1. Ir3CuAl4 [P4/mmm]: HSE06 hybrid DFT electronic density of states near the Fermi level (within about 0.2 eV) 0.153 states/eV per atom, G_VRH 118.5 GPa, isotropic Young's modulus in the Voigt–Reuss–Hill (VRH) scheme 299.7 GPa, elastic constant C11 371.3 GPa, elastic constant C12 136.8 GPa, elastic constant C13 151.6 GPa
2. SnGe6C [P3m1], +0.75% uniaxial strain along [0001]: r2SCAN meta-GGA electronic density of states near the Fermi level (within about 0.2 eV) 0.161 states/eV per atom, total energy per atom referenced to zero strain 0.672 meV per atom, applied uniaxial stress (σ > 0 for tension) 1.294 GPa
3. InGaB2As4 [Amm2], on the lattice of InGaB2P4: GGA-PBEsol electronic density of states near the Fermi level (within about 0.2 eV) 0.048 states/eV per atom
4. Ga₂AlAsSb₂ [P3m1], +0.75% [0001] uniaxial strain: r2SCAN meta-GGA electronic density of states near the Fermi level (within about 0.2 eV) 0.019 states/eV per atom, total energy per atom referenced to zero strain 0.523 meV per atom, applied uniaxial stress (σ > 0 for tension) 0.828 GPa
5. TiNbVN₃ [Cm]: HSE12s electronic density of states near the Fermi level (within about 0.2 eV) 0.500 states/eV per atom
6. RhCu₂Zn₃ [P4/mmm]: GGA-PBEsol electronic density of states near the Fermi level (within about 0.2 eV) 0.293 states/eV per atom, G_VRH 51.43 GPa, isotropic Young's modulus in the Voigt–Reuss–Hill (VRH) scheme 138.6 GPa, elastic constant C11 184.3 GPa, elastic constant C12 134.7 GPa, elastic constant C13 142.6 GPa
7. ScZrRuIr [F-43m]: MS-B86bl electronic density of states near the Fermi level (within about 0.2 eV) 0.248 states/eV per atom
8. TaRuPt₄ [F4̄3m], same cell size and shape as TaRuNi₄: AM05 electronic density of states near the Fermi level (within about 0.2 eV) 0.766 states/eV per atom